DFT results

Q: What does HISS give for an O vacancy holding one H in amorphous In-La oxide (In:La = 5:1) (Fermi level at the CB minimum, reservoirs ½O2 and ½H2) (remark: a learned potential made the glass; not checked against measurements; some of its traps are shallow in r2SCAN, and may ionise in a larger cell)?
A: The standard deviation over sites of the formation energy (charge -1) is 0.83 eV.

Task: estimate the HISS result for substitutional F on the O site in amorphous Ga-Zn-O (Ga:Zn = 2:1) (Fermi level at the CB minimum, reservoirs ½F2 and ½O2) (remark: a learned potential made the glass; not checked against measurements).
Answer: standard deviation over sites of the formation energy (charge +1) 0.43 eV and standard deviation over sites of the formation energy (charge -1) 0.66 eV

Task: estimate the HSE result for V_O in a-In-Ti-O (In:Ti = 5:1) (EF − E_CBM = 0, Δμ = 0 with respect to ½O2) (remark: a learned potential made the glass; not checked against measurements; single trapped electrons weren't searched, and may be lower in hybrids; some of its traps are shallow in r2SCAN, and may ionise in a larger cell).
Answer: standard deviation over sites of the formation energy (charge 0) 0.62 eV

Q: What does HISS give for an O vacancy holding one H in amorphous In-Al oxide (In:Al = 2:1) (Fermi level at the CB minimum, reservoirs ½O2 and ½H2) (remark: a learned potential made the glass; not checked against measurements)?
A: The standard deviation over sites of the formation energy (charge +1) is 0.24 eV.

Q: What does HISS give for interstitial H in amorphous In-Ga-Sn-Zn oxide (In:Ga:Sn:Zn = 2:1:1:2) (EF − E_CBM = 0, Δμ = 0 with respect to ½H2) (remark: a learned potential made the glass; not checked against measurements)?
A: The standard deviation over sites of the formation energy (charge +1) is 0.28 eV and the standard deviation over sites of the formation energy (charge -1, counting only the hydride at -1) is 0.35 eV.

Task: estimate the HSE result for a-In-Ga-O (In:Ga = 1:2) containing an O_i defect (EF − E_CBM = 0, Δμ = 0 with respect to ½O2) (remark: a learned potential made the glass; not checked against measurements, and a related check on crystals missed).
Answer: standard deviation over sites of the formation energy (charge -2) 0.29 eV

Q: What does DD-PBE0 give for interstitial H in amorphous In-Si-Zn oxide (In:Si:Zn = 3:1:2) (Fermi level at the conduction band minimum, against ½H2) (remark: a learned potential made the glass; not checked against measurements)?
A: The standard deviation over sites of the formation energy (charge +1) is 0.30 eV and the standard deviation over sites of the formation energy (charge -1, counting only the hydride at -1) is 0.42 eV.

Task: estimate the HISS result for interstitial Cl in a non-crystalline In-Ga-Zn mixed oxide (In:Ga:Zn = 4:2:3 by moles of metal) (EF − E_CBM = 0, Δμ = 0 with respect to ½Cl2) (remark: a learned potential made the glass; not checked against measurements).
Answer: standard deviation over sites of the formation energy (charge -1) 0.52 eV

Q: What does HISS give for an O vacancy holding one H in amorphous In-Nb oxide (In:Nb = 5:1) (Fermi level at the CB minimum, reservoirs ½O2 and ½H2) (remark: a learned potential made the glass; not checked against measurements; single trapped electrons weren't searched, and may be lower in hybrids)?
A: The standard deviation over sites of the formation energy (charge +1) is 0.17 eV.

Task: estimate the r²SCAN result for an O vacancy in amorphous In-Si oxide (In:Si = 14:1) (Fermi level at the conduction band minimum, against ½O2) (remark: a learned potential made the glass; not checked against measurements; some of its traps are shallow in r2SCAN, and may ionise in a larger cell).
Answer: standard deviation over sites of the formation energy (charge 0) 0.67 eV

Q: What does HSE06 (relaxed in HSE06) give for an O vacancy holding one H in amorphous Ga-Sn oxide (Ga:Sn = 1:1) (Fermi level at the CB minimum, reservoirs ½O2 and ½H2) (remark: a learned potential made the glass; not checked against measurements)?
A: The standard deviation over sites of the formation energy (charge +1) is 0.34 eV.

Q: What does HSE06 (relaxed in HSE06) give for interstitial Cl in amorphous In-Ga-Zn oxide (In:Ga:Zn = 2:3:1) (Fermi level at the conduction band minimum, against ½Cl2) (remark: a learned potential made the glass; not checked against measurements)?
A: The standard deviation over sites of the formation energy (charge -1) is 0.65 eV.